First-principles data

We ran r²SCAN with HSE06 band edges on the point defect Pt$_\text{i}$ in ZrHfO$_4$ [P$\bar{1}$, no. 2] (ordered phase of the alloy) (remark: a lower state may be missing; spin-orbit coupling matters here, and is left out; less sure for a partly filled d or f shell; an unsure finite-size correction; the host's gap may be too narrow) and found that its transition level above valence band (+4/+2) is 0.84 eV and its transition level below conduction band (+4/+2) is 4.54 eV.

We ran r²SCAN+rVV10 on r²SCAN geometries on an additional iridium atom in the amorphous MgSiO$_3$ matrix (mean of per-cell minimum-energy sites) (remark: not checked against measurements; a learned potential made the glass) and found that its transition level above valence band (+3/+1) is 1.23 eV, its transition level above valence band (+1/0) is 2.00 eV and its transition level above valence band (0/-1) is 2.73 eV.

When the point defect Co$_\text{Ta}$ in ferroelectric TaLiO$_3$ is calculated with HSE06 (remark: a charge may not be stable; less sure for a partly filled d or f shell; the host's gap is unsure; this method missed its lab check), the transition level above valence band (+4/+3) is 0.99 eV and the transition level below conduction band (+4/+3) is 4.43 eV.

We ran G₀W₀@r²SCAN + r²SCAN relaxation energies on the point defect Pd$_\text{i}$ in zircon (ZrSiO$_4$) (remark: a lower state may be missing; less sure for a partly filled d or f shell; a charge may not be stable; the carriers may be the host's own; the host's gap may be too narrow; not converged with the cell's size; not checked against measurements) and found that its transition level above valence band (-2/-3) is 7.03 eV.

We ran DD-RSH-CAM on the point defect Zr$_\text{La}$ in rhombohedral AlLaO$_3$ (remark: less sure for a partly filled d or f shell; r2SCAN misplaces the host's 4f levels; the host's gap may be too wide; this method missed its lab check) and found that its transition level above valence band (+1/0) is 5.06 eV, its transition level below conduction band (+1/0) is 1.35 eV, its transition level above valence band (0/-1) is 6.15 eV and its transition level below conduction band (0/-1) is 0.27 eV.

We ran r²SCAN+rVV10 with HSE06 band edges on interstitial W in orthorhombic Sb2Se3 [Pnma] (remark: a lower state may be missing; the guest may have taken a host atom's site; spin-orbit coupling matters here, and is left out; less sure for a partly filled d or f shell) and found that its transition level above valence band (+2/0) is 0.93 eV and its transition level below conduction band (+2/0) is 0.48 eV.

When the point defect Nb$_\text{Y}$ in rhombohedral YOF is calculated with HSE06 (remark: less sure for a partly filled d or f shell; the host's gap may be too narrow), the transition level above valence band (+2/+1) is 3.79 eV, the transition level below conduction band (+2/+1) is 2.85 eV, the transition level above valence band (+1/0) is 4.30 eV and the transition level below conduction band (+1/0) is 2.34 eV.

When a nearest-neighbor F$_\text{i}$–Al$_\text{Ga}$ pair in ZnGaInO$_4$ [P2/m, no. 10] (no cation disorder, net spin moment per supercell 3 μB in charge state +2 and 2 μB in charge state +1) is calculated with DD-r²SCAN (remark: the same atoms are lower as another defect), the transition level above valence band (+2/+1) is 0.67 eV and the transition level below conduction band (+2/+1) is 3.41 eV.

When the point defect Cu$_\text{i}$ in rutile GeO$_2$ is calculated with HSE06 + a hydrogenic model with r²SCAN's band mass (remark: a lower state may be missing; less sure for a partly filled d or f shell; the host's gap may be too narrow; this method missed its lab check), the transition level above valence band (+1/0) is 3.75 eV and the transition level below conduction band (+1/0) is 0.02 eV.

When the point defect Cr$_\text{Mg}$ in Zn$_7$MgSe$_8$ [F$\bar{4}$3m, no. 216] (ordered phase of the alloy) is calculated with r²SCAN with HSE06 band edges (remark: less sure for a partly filled d or f shell; a charge may not be stable; the host's gap may be too narrow; this method missed its lab check), the transition level above valence band (+2/+1) is 0.19 eV and the transition level below conduction band (+2/+1) is 2.31 eV.

When the point defect Ag$_\text{i}$ in α-TeO$_2$ [P4$_1$2$_1$2, no. 92] is calculated with HSE06 (remark: a lower state may be missing; less sure for a partly filled d or f shell; the host's gap may be too narrow; this method missed its lab check), the transition level above valence band (+2/+1) is 0.52 eV, the transition level below conduction band (+2/+1) is 3.67 eV, the transition level above valence band (+1/-1) is 2.63 eV and the transition level below conduction band (+1/-1) is 1.57 eV.

When Y on In's site in bixbyite In2O3 [Ia-3] (on the In site with 6 O neighbours at a mean 2.19 Å, net spin 1 μB at charge +1 and 0 μB at charge 0) is calculated with DD-r²SCAN (remark: the host itself traps this carrier about as well), the transition level above valence band (+1/0) is 0.62 eV and the transition level below conduction band (+1/0) is 2.90 eV.

We ran G₀W₀@r²SCAN + r²SCAN+rVV10 relaxation energies on the point defect Ni$_\text{Mo}$ in 2H-MoSe$_2$ [P6$_3$/mmc, no. 194] (remark: less sure for a partly filled d or f shell; a charge may not be stable; not converged with the cell's size; not checked against measurements) and found that its transition level above valence band (-1/-2) is 1.20 eV.

When Ta on Hf's site next to interstitial H in monoclinic HfO2 [P21/c] (net spin 1 μB at charge -1 and 2 μB at charge -2, in a metastable form at charge -1) is calculated with HISS (remark: the pair isn't bound at some charges; this method missed its lab check), the transition level above valence band (-1/-2) is 5.97 eV and the transition level below conduction band (-1/-2) is 0.60 eV.

When the point defect Sc$_\text{Al}$ in corundum (Al$_2$O$_3$) (total magnetic moment 0 μB for q = 0 and 1 μB for q = -1) is calculated with DD-r²SCAN, the transition level above valence band (0/-1) is 8.65 eV and the transition level below conduction band (0/-1) is 1.49 eV.

When C on N's site next to a vacancy of N in β-Si3N4 [P63/m] (on the N site with 3 Si neighbours at a mean 1.73 Å and the N site with 3 Si neighbours at a mean 1.74 Å, net spin 0 μB at charge 0 and 1 μB at charge -1) is calculated with HSE06, the transition level above valence band (0/-1) is 3.52 eV and the transition level below conduction band (0/-1) is 2.25 eV.